titanium manganese telluride TiMnTe8 (P422, #89)
functional: DFT-PBEsol
remark: doubtful
average nearest-neighbor distance ⟨dNN⟩: 2.798 angstrom
cell length c: 6.850 angstrom
average distance from Mn to its 8 nearest neighbors: 2.793 angstrom

SrMg2Rh2 (P4/mbm), (100) surface, 11.6 Å film
functional: DFT-PBEsol
N(E) within ~0.2 eV of EF: 0.633 states/eV per atom

TaPd5Al4 intermetallic (P4/mmm, #123), (101) surface, 5.8 Å film
functional: hybrid DFT (HSE06)
remark: doubtful: the k-mesh, or the interpolation on it, may be too coarse
vacuum work function: 4.23 eV

CHfTeZr (P63mc, #186), P_Te defect, 1 in 8
functional: r2SCAN+D3(BJ)
N(E) within ~0.4 eV of EF: 0.204 states/eV per atom